According to DFT-r2SCAN, Ni15Zn4Sb (nickel zinc antimonide) (space group P4/mmm, No. 123) has a NN Ni–Zn separation of 2.48 Å, a NN Ni–Ni separation of 2.49 Å and a NN Ni–Sb separation of 2.54 Å.
At the DFT-r2SCAN level, the Co-Ir-Al compound CoIr4Al5 (space group P4/mmm, No. 123) shows an average volume per atom of 13.0 Å^3/atom.
At the DFT-r2SCAN level, Ac3PdO6 (actinium palladium oxide) (space group P-1, No. 2) shows an electron band mass of 9.20 m_e.
According to DFT-r2SCAN, the La-Ru-Ga compound La2RuGa2 (space group C2/m, No. 12) has a 4s-projected electron count per Ga site in the occupied bands of 1.1, a barycentre of the filled part of the Ga 4s band referenced to the Fermi energy of -6.41 eV, a 4p-projected electron count per Ga site in the occupied bands of 2.0 and a barycentre of the filled part of the Ga 4p band referenced to the Fermi energy of -2.08 eV.
At the r2SCAN+rVV10 level, C17H19NO2 (space group P21, No. 4) shows a stiffness coefficient c46 of 0.9 GPa.
At the DFT-r2SCAN level, Rb4LiCd3F12 (rubidium lithium cadmium fluoride) (space group Im-3m, No. 229) shows an imaginary part of the interband dielectric function at 0.5 eV of 1.0, an imaginary part of the interband dielectric function at 0.75 eV of 0.70, an imaginary part of the interband dielectric function at 1 eV of 1.7, an imaginary part of the interband dielectric function at 1.25 eV of 0.76, an imaginary part of the interband dielectric function at 1.5 eV of 0.46 and an imaginary part of the interband dielectric function at 2 eV of 0.51.
At the DFT-r2SCAN level, Nb3AsN (space group Cmcm, No. 63) shows a plasma energy ħω_p of 3.71 eV, an rms band velocity at the Fermi level of 3.97 ×10⁵ m/s, a ρ0λ product of 15.2 ×10⁻¹⁶ Ω m², a plasma frequency along the direction where it is lowest of 3.10 eV, a highest plasma frequency ωp in any direction of 4.07 eV and a ρ × λ (best axis) of 12.0 ×10⁻¹⁶ Ω m².
According to DFT-r2SCAN, Sc8C3Se2 (space group C2/m, No. 12) has a density of electronic states at εF of 0.65 per eV per atom.
According to DFT-r2SCAN, Pd2ScF8 (space group C2/m) has a stiffness coefficient c44 of 9.8 GPa, a stiffness coefficient c55 of 14.6 GPa, a stiffness coefficient c66 of 21.7 GPa, a stiffness coefficient c15 of -23.6 GPa, a stiffness coefficient c25 of 0.9 GPa and a stiffness coefficient c35 of -11.0 GPa.
According to r2SCAN+rVV10, the Ba-Sr-Ni-Rh compound BaSrNiRh (space group R3m, No. 160) has a CIE L* of 74, a CIELAB a* of -5, a CIELAB b* of 0.00 and a metric chroma C*ab of 5.
At the r2SCAN+rVV10 level, KCdScBr6 (potassium cadmium scandium bromide) (space group P-31c, No. 163) shows a formation enthalpy of -1.65 eV atom⁻¹.
At the DFT-r2SCAN level, RbNbO3 (space group P-1) shows a distance to the convex hull of 0.0 meV per atom, an atomisation energy per atom of 5.87 eV atom⁻¹ and a ρ of 4.30 g/cm³.
At the DFT-r2SCAN level, RbTa3O6(TeO3)2 (space group Pbcm) shows a 5p-projected electron count per Te site in the occupied bands of 1.8, a normalized first moment of the occupied Te 5p projected density of states about the VBM of -4.19 eV, a 2p-projected electron count per O site in the occupied bands of 4.9 and a normalized first moment of the occupied O 2p projected density of states about the VBM of -2.47 eV.
At the r2SCAN+rVV10 shifted to the HSE06 gap level, Ca2SeBr2 (space group P-3m1) shows a refractive index n (λ → ∞) of 1.94, a high-frequency dielectric constant of 3.76, a 589 nm refractive index of 1.99, a birefringence in the long-wavelength limit of 0.028, a Δn at 589 nm of 0.033 and an Abbe value of 24.
According to r2SCAN+U, KFeTc2O8 (space group C2/m) has a resistivity–mean free path product along the worst axis of 432 ×10⁻¹⁶ Ω m² and a transport spin polarization Pt of -100 %.
At the r2SCAN+U level, Sr2MnTiO5 (strontium manganese titanium oxide) (space group Ima2, No. 46) shows an electron band mass of 0.79 m_e.